Computed values

We ran r²SCAN+rVV10 on monoclinic C2H3O7PU [No. 14] and found that its root mean square displacement (RMSD) of O along the crystallographic a axis at 298 K is 0.132 Å, its rms displacement of O along the b axis at 298 K is 0.121 Å and its rms thermal displacement of O atoms parallel to c at 298 K is 0.134 Å.

We ran r²SCAN+U on orthorhombic CaFe4O6 [No. 63] and found that its root mean square displacement (RMSD) of Ca along the crystallographic a axis at 298 K is 0.064 Å, its rms displacement of Ca along the b axis at 298 K is 0.081 Å, its rms thermal displacement of Ca atoms parallel to c at 298 K is 0.092 Å, its root mean square displacement (RMSD) of Fe along the crystallographic a axis at 298 K is 0.070 Å, its rms displacement of Fe along the b axis at 298 K is 0.072 Å and its rms thermal displacement of Fe atoms parallel to c at 298 K is 0.072 Å.

When monoclinic K2SrCeSe4 [No. 10] is calculated with r²SCAN+rVV10, the root mean square displacement (RMSD) of Ce along the crystallographic a axis at 298 K is 0.089 Å, the rms displacement of Ce along the b axis at 298 K is 0.084 Å, the rms thermal displacement of Ce atoms parallel to c at 298 K is 0.098 Å, the root mean square displacement (RMSD) of Se along the crystallographic a axis at 298 K is 0.105 Å, the rms displacement of Se along the b axis at 298 K is 0.104 Å and the rms thermal displacement of Se atoms parallel to c at 298 K is 0.107 Å.

We ran DFT (r2SCAN) on trigonal Bi2Mg4O9 [No. 165] and found that its rms thermal displacement of Bi atoms parallel to c at 298 K is 0.056 Å, its rms vibrational amplitude of bismuth in a direction perpendicular to c at 298 K is 0.058 Å, its rms thermal displacement of Mg atoms parallel to c at 298 K is 0.076 Å, its rms vibrational amplitude of magnesium in a direction perpendicular to c at 298 K is 0.070 Å, its rms thermal displacement of O atoms parallel to c at 298 K is 0.077 Å and its rms vibrational amplitude of oxygen in a direction perpendicular to c at 298 K is 0.072 Å.

When tetragonal AgCuHgGeS4 [No. 82] is calculated with DFT (r2SCAN), the rms thermal displacement of Ag atoms parallel to c at 298 K is 0.181 Å, the rms vibrational amplitude of silver in a direction perpendicular to c at 298 K is 0.163 Å, the rms thermal displacement of Cu atoms parallel to c at 298 K is 0.136 Å, the rms vibrational amplitude of copper in a direction perpendicular to c at 298 K is 0.141 Å, the rms thermal displacement of Hg atoms parallel to c at 298 K is 0.175 Å and the rms vibrational amplitude of mercury in a direction perpendicular to c at 298 K is 0.150 Å.

We ran DFT (r2SCAN) on Ca3Ga3NbSi2O14 [P321] and found that its rms thermal displacement of Si atoms parallel to c at 298 K is 0.075 Å, its rms vibrational amplitude of silicon in a direction perpendicular to c at 298 K is 0.082 Å, its rms thermal displacement of O atoms parallel to c at 298 K is 0.096 Å and its rms vibrational amplitude of oxygen in a direction perpendicular to c at 298 K is 0.109 Å.

When orthorhombic YCuS2 [No. 19] is calculated with DFT (r2SCAN), the root mean square displacement (RMSD) of Y along the crystallographic a axis at 298 K is 0.088 Å, the rms displacement of Y along the b axis at 298 K is 0.096 Å, the rms thermal displacement of Y atoms parallel to c at 298 K is 0.089 Å, the root mean square displacement (RMSD) of Cu along the crystallographic a axis at 298 K is 0.145 Å, the rms displacement of Cu along the b axis at 298 K is 0.127 Å and the rms thermal displacement of Cu atoms parallel to c at 298 K is 0.120 Å.

When MgNiSiO4 [Pnma] is calculated with r²SCAN+U, the root mean square displacement (RMSD) of Mg along the crystallographic a axis at 298 K is 0.067 Å, the rms displacement of Mg along the b axis at 298 K is 0.074 Å, the rms thermal displacement of Mg atoms parallel to c at 298 K is 0.073 Å, the root mean square displacement (RMSD) of Ni along the crystallographic a axis at 298 K is 0.071 Å, the rms displacement of Ni along the b axis at 298 K is 0.064 Å and the rms thermal displacement of Ni atoms parallel to c at 298 K is 0.061 Å.

We ran DFT (r2SCAN) on tetragonal BeS [No. 136] and found that its rms thermal displacement of Be atoms parallel to c at 298 K is 0.083 Å, its rms vibrational amplitude of beryllium in a direction perpendicular to c at 298 K is 0.092 Å, its rms thermal displacement of S atoms parallel to c at 298 K is 0.071 Å and its rms vibrational amplitude of sulfur in a direction perpendicular to c at 298 K is 0.078 Å.

We ran DFT (r2SCAN) on triclinic SrZr(PO4)2 [No. 2] and found that its root mean square displacement (RMSD) of P along the crystallographic a axis at 298 K is 0.065 Å, its rms displacement of P along the b axis at 298 K is 0.073 Å, its rms thermal displacement of P atoms parallel to c at 298 K is 0.076 Å, its root mean square displacement (RMSD) of O along the crystallographic a axis at 298 K is 0.097 Å, its rms displacement of O along the b axis at 298 K is 0.097 Å and its rms thermal displacement of O atoms parallel to c at 298 K is 0.101 Å.

When orthorhombic Sr2YFeO5 [No. 36] is calculated with r²SCAN+U, the root mean square displacement (RMSD) of Sr along the crystallographic a axis at 298 K is 0.075 Å, the rms displacement of Sr along the b axis at 298 K is 0.080 Å, the rms thermal displacement of Sr atoms parallel to c at 298 K is 0.095 Å, the root mean square displacement (RMSD) of Y along the crystallographic a axis at 298 K is 0.061 Å, the rms displacement of Y along the b axis at 298 K is 0.072 Å and the rms thermal displacement of Y atoms parallel to c at 298 K is 0.076 Å.

When monoclinic Sr6Y2Al4O15 [No. 5] is calculated with DFT (r2SCAN), the root mean square displacement (RMSD) of Al along the crystallographic a axis at 298 K is 0.069 Å, the rms displacement of Al along the b axis at 298 K is 0.066 Å, the rms thermal displacement of Al atoms parallel to c at 298 K is 0.064 Å, the root mean square displacement (RMSD) of O along the crystallographic a axis at 298 K is 0.103 Å, the rms displacement of O along the b axis at 298 K is 0.109 Å and the rms thermal displacement of O atoms parallel to c at 298 K is 0.102 Å.

We ran r²SCAN+U on potassium jarosite (KFe3(SO4)2(OH)6) and found that its rms thermal displacement of S atoms parallel to c at 298 K is 0.071 Å, its rms vibrational amplitude of sulfur in a direction perpendicular to c at 298 K is 0.085 Å, its rms thermal displacement of O atoms parallel to c at 298 K is 0.100 Å and its rms vibrational amplitude of oxygen in a direction perpendicular to c at 298 K is 0.102 Å.

We ran DFT (r2SCAN) on DySnGe [Cmcm] and found that its root mean square displacement (RMSD) of Ge along the crystallographic a axis at 298 K is 0.081 Å, its rms displacement of Ge along the b axis at 298 K is 0.110 Å and its rms thermal displacement of Ge atoms parallel to c at 298 K is 0.079 Å.

When orthorhombic NiTi2O5 [No. 63] is calculated with r²SCAN+U, the root mean square displacement (RMSD) of O along the crystallographic a axis at 298 K is 0.087 Å, the rms displacement of O along the b axis at 298 K is 0.074 Å and the rms thermal displacement of O atoms parallel to c at 298 K is 0.075 Å.

When Ba2AlTaO6 [R-3m] is calculated with DFT (r2SCAN), the rms thermal displacement of Ba atoms parallel to c at 298 K is 0.085 Å, the rms vibrational amplitude of barium in a direction perpendicular to c at 298 K is 0.075 Å, the rms thermal displacement of Al atoms parallel to c at 298 K is 0.061 Å, the rms vibrational amplitude of aluminum in a direction perpendicular to c at 298 K is 0.068 Å, the rms thermal displacement of Ta atoms parallel to c at 298 K is 0.053 Å and the rms vibrational amplitude of tantalum in a direction perpendicular to c at 298 K is 0.058 Å.